Simulation summary

Formula & Space group & System & Method & Result \\
\hline
β-Nb2N & P-31m & +2.4% biaxial strain in the (0001) plane & PET-OMAD-S (machine-learned potential) & energy relative to the unstrained cell 14.24 meV/atom; mean in-plane stress, positive in tension 7.047 GPa \\
HfZrO$_{4}$ & No. 115 & +2.25% shear strain between [001] and [110] & PET-OMat-S (machine-learned potential) & energy relative to the unstrained cell 0.287 meV/atom; shear stress 0.332 GPa \\